Calculated properties

With HSE06 hybrid DFT, we obtain for the (100) surface of Pt3Au2Cu4 (C2/m) (4.0 Å film) a DOS within ~0.2 eV of E$_F$ of 0.259 states/eV per atom.
With r2SCAN meta-GGA, we obtain for a (100) slab of tetragonal MgHfBi (P4/nmm) (10.8 Å thick film) a DOS within ~0.2 eV of E$_F$ of 0.431 states/eV per atom.
Calculations on a (100) slab of tetragonal Ni$_3$Si (I4/mmm) (8.7 Å thick film) with r2SCAN+rVV10 yield a DOS within ~0.2 eV of E$_F$ of 1.042 states/eV per atom.
Calculations on a (100) slab of tetragonal CuGaAl (P4/nmm) (22.4 Å thick film) with r2SCAN+D3(BJ) yield a DOS within ~0.2 eV of E$_F$ of 0.314 states/eV per atom.
Calculations on a (110) slab of tetragonal Sr$_2$Ca$_2$Mg (I4/mmm) (14.7 Å thick film) with DFT-LDA yield a DOS within ~0.2 eV of E$_F$ of 1.244 states/eV per atom.
Calculations on tetragonal Au$_5$Sn$_4$ (I4/m) with r2SCAN meta-GGA yield a DOS within ~0.2 eV of E$_F$ of 0.398 states/eV per atom.
Calculations on a (110) slab of tetragonal Hf$_4$RuZn$_3$ (P4/mmm) (6.9 Å thick film) with r2SCAN meta-GGA yield a DOS within ~0.2 eV of E$_F$ of 0.959 states/eV per atom.
Calculations on a (010) slab of monoclinic TiMo$_8$ (C2/m) (8.8 Å thick film) with HSE06 hybrid DFT yield a DOS within ~0.2 eV of E$_F$ of 0.627 states/eV per atom.
Calculations on tetragonal Co$_4$Ga$_3$Al (P4/mmm) with r2SCAN meta-GGA yield a DOS within ~0.2 eV of E$_F$ of 0.546 states/eV per atom, a G$_{VRH}$ of 102.2 GPa, a Young's modulus (Voigt–Reuss–Hill average) of 262.4 GPa, an elastic constant C$_{11}$ of 289.7 GPa, an elastic constant C$_{12}$ of 158.7 GPa and an elastic constant C$_{13}$ of 157.0 GPa.
With EV93, we obtain for a (110) slab of tetragonal PtAgCu$_2$ (P4/mmm) (7.9 Å thick film) (remark: doubtful) a DOS within ~0.2 eV of E$_F$ of 0.478 states/eV per atom.
Calculations on tetragonal CrCuAl (P4/nmm) with DFT (PBEsol) yield a DOS within ~0.2 eV of E$_F$ of 0.422 states/eV per atom, a G$_{VRH}$ of 94.53 GPa, a Young's modulus (Voigt–Reuss–Hill average) of 240.0 GPa, an elastic constant C$_{11}$ of 272.9 GPa, an elastic constant C$_{12}$ of 128.7 GPa and an elastic constant C$_{13}$ of 129.6 GPa.
With HSE06 hybrid DFT, we obtain for a (001) slab of orthorhombic Y$_2$Ge$_3$ (Immm) (8.3 Å thick film) a DOS within ~0.2 eV of E$_F$ of 0.452 states/eV per atom.